First-principles data

At the HSE06 hybrid DFT level, neutral V(K) in K2Se5 (C2/m) (periodic cell with 28 atoms) shows a theoretical widest gap near the Fermi level of 1.453 eV and a theoretical gap between filled and empty levels of 0.000 eV.